Task: estimate the r2SCAN+rVV10 result for the Sn(100)/V-terminated SrVO3(001) interface.
Answer: ideal work of separation (W_sep) 0.78 J/m^2, work of adhesion (capped at twice the metal surface energy) 0.78 J/m^2, angle of contact 72 ° and interface spacing 2.62 Å

Q: What does r2SCAN+rVV10 give for a Nb5Te4(100)/cubic ZrO2(110) junction (remark: this method failed a lab check: work of separation)?
A: The separation work is 0.45 J/m^2.

Q: What does r2SCAN+rVV10 give for the Mo(110)/W2C(111) interface?
A: The ideal work of separation (W_sep) is 4.64 J/m^2, the work of adhesion (capped at twice the metal surface energy) is 4.64 J/m^2, the angle of contact is 68 ° and the interface spacing is 1.64 Å.

Task: estimate the r2SCAN+rVV10 with HSE06 band edges result for ZnGa2O4(100)/KH(100).
Answer: VBM of ZnGa2O4 relative to KH -1.89 eV and CBM of ZnGa2O4 relative to KH -1.98 eV

Q: What does r2SCAN+rVV10 give for the Rh(111)/MoSi2(001) interface?
A: The interface spacing is 1.85 Å.

Q: What does r2SCAN+rVV10 give for a LaCu2(10-11)/FeAs2(010) junction?
A: The shortest nearest-neighbour distance across the interface is 2.40 Å and the interfacial dipole shift is -1.97 eV.

Q: What does HSE06 + SOC give for SiGe (90.625% Ge)/SiGe (68.75% Ge) on a (001) Si0.1875Ge0.8125 substrate?
A: The CBM of Si0.3125Ge0.6875 relative to Si0.09375Ge0.90625 is -0.124 eV, the VBM of Si0.09375Ge0.90625 relative to Si0.3125Ge0.6875 is 0.180 eV, the theoretical Eg(Si0.09375Ge0.90625) is 0.808 eV and the theoretical Eg(Si0.3125Ge0.6875) is 0.863 eV.

Task: estimate the r2SCAN with HSE06 band edges result for CdZnTe2(001) contacted by PdIn (remark: this method failed a lab check: a barrier's change between two contacts on one III–V crystal; this method failed a lab check: a barrier's change between two nitrides or other such compounds on Si or Ge).
Answer: n-type Schottky barrier 0.68 eV and p-type Schottky barrier 0.80 eV

Q: What does r2SCAN+rVV10 give for a GeS(100)/La2SiO5(010) junction?
A: The separation work is 0.64 J/m^2, the shortest nearest-neighbour distance across the interface is 1.91 Å and the interfacial dipole shift is 0.54 eV.

Task: estimate the r2SCAN+rVV10 result for the PdSe2/WSe2 vdW heterojunction.
Answer: E_bind 16.01 meV/Å^2, interlayer separation 3.375 Å and dipole-induced potential step at the interface 0.067 eV

Q: What does r2SCAN+rVV10 with HSE06 band edges give for MgAl2O4(110)/Sb2Se3(100)?
A: The VBM of MgAl2O4 relative to Sb2Se3 is -2.33 eV and the CBM of MgAl2O4 relative to Sb2Se3 is 3.60 eV.

Task: estimate the HSE06 result for interstitial F at the In0.5Al0.5P/In0.5Ga0.5P(001) interface (1.55×10¹⁴ cm⁻²).
Answer: bulk-to-interface segregation energy ΔE_seg (In0.5Ga0.5P bulk reference) -0.68 eV, bulk-to-interface segregation energy ΔE_seg (In0.5Al0.5P bulk reference) -0.05 eV and site-energy difference ΔE (In0.5Al0.5P interior − In0.5Ga0.5P interior) -0.63 eV